Simulation summary

Compound; Functional; Remark; Result
L10 MnPt (101)/orthorhombic ZnSiN2 (010) stack; r2SCAN+rVV10; this method failed a lab check: work of separation; work of separation per unit area 2.27 J/m²
tetragonal ZnSnP2 (110)/cubic BaSe (100) stack; r2SCAN+rVV10; -; "work of separation per unit area 0.489 J/m²; smallest cross-interface atomic separation 2.75 Å; dipole-induced potential shift at the interface 1.63 eV"
P-3m1 MgCl2(0001) on P63mc MgTe(10-10); r2SCAN+rVV10; -; "work of separation per unit area 0.124 J/m²; smallest cross-interface atomic separation 3.62 Å; dipole-induced potential shift at the interface -0.211 eV"
cubic SrF2 (111)/rhombohedral RbHoSe2 (0001) stack; r2SCAN+rVV10; -; "work of separation per unit area 0.238 J/m²; smallest cross-interface atomic separation 3.01 Å; dipole-induced potential shift at the interface 0.874 eV"
P63/mmc AuSn(10-11) on Fm-3m KCl(100); r2SCAN+rVV10; this method failed a lab check: work of separation; work of separation per unit area 0.339 J/m²
Cmcm BaPd(010) on C2/m Ni3Sn4(001), fit 3; r2SCAN+rVV10; -; "work of separation per unit area 1.22 J/m²; smallest cross-interface atomic separation 2.66 Å; work function difference (BaPd minus Ni3Sn4) -2.26 eV"
monoclinic AlNbO4 (001)/trigonal CaMg2As2 (0001) stack; r2SCAN+rVV10; -; "work of separation per unit area 0.799 J/m²; smallest cross-interface atomic separation 2.02 Å; dipole-induced potential shift at the interface 0.132 eV"
cubic BaO (100)/tetragonal BaTiO3 (100) stack, fit 3; r2SCAN+rVV10; -; "work of separation per unit area 2.37 J/m²; smallest cross-interface atomic separation 1.89 Å; dipole-induced potential shift at the interface -3.21 eV"
rhombohedral SrSn2As2 (0001)/scheelite-type CaZnF4 (112) stack; r2SCAN+rVV10; this method failed a lab check: work of separation; work of separation per unit area 0.298 J/m²
rock-salt KF (100)/tetragonal Cu2WS4 (001) stack; r2SCAN+rVV10; -; "work of separation per unit area 0.218 J/m²; smallest cross-interface atomic separation 3.42 Å; dipole-induced potential shift at the interface -0.496 eV"
hexagonal MoS2 (0001)/tetragonal SnO (001) stack; r2SCAN+rVV10; -; "work of separation per unit area 0.279 J/m²; smallest cross-interface atomic separation 3.81 Å; dipole-induced potential shift at the interface 0.327 eV"
orthorhombic Ni2Ge (100)/cubic SrO (100) stack; r2SCAN+rVV10; this method failed a lab check: work of separation; work of separation per unit area 1.46 J/m²
tetragonal KAlF4 (001)/monoclinic BiVO4 (010) stack; r2SCAN+rVV10; -; "work of separation per unit area 0.269 J/m²; smallest cross-interface atomic separation 2.79 Å; dipole-induced potential shift at the interface -0.547 eV"
hexagonal GaN (10-10)/cubic BeS (110) stack; r2SCAN+rVV10; -; "work of separation per unit area 0.854 J/m²; smallest cross-interface atomic separation 1.61 Å; dipole-induced potential shift at the interface -1.16 eV"
orthorhombic Y4C5 (010)/cubic SrS (100) stack; r2SCAN+rVV10; this method failed a lab check: work of separation; work of separation per unit area 0.819 J/m²
fcc Pt (110)/cubic LaSn3 (110) stack; r2SCAN+rVV10; -; "work of separation per unit area 3.82 J/m²; smallest cross-interface atomic separation 2.63 Å; work function difference (Pt minus LaSn3) 1.33 eV"